compound	space group	system	method	calculated energy band gap [eV]
intermetallic CrIr<sub>3</sub>	Pm-3m, No. 221	(111) surface plane, 6.5 Å thick	HSE06	0.00
ordered Hf<sub>0.5</sub>Ti<sub>0.5</sub>Te<sub>2</sub>	Imma, No. 74	-	r2SCAN-L	0.00
Sr<sub>2</sub>AuAsO<sub>6</sub>	C2/m, No. 12	-	HSE06	3.26
lanthanum palladium germanide (La<sub>2</sub>Pd<sub>2</sub>Ge)	-	slab cut parallel to the (100) plane, approximately 11 Å thick, indexed in the unit cell of the ordered structure	PBEsol	0.00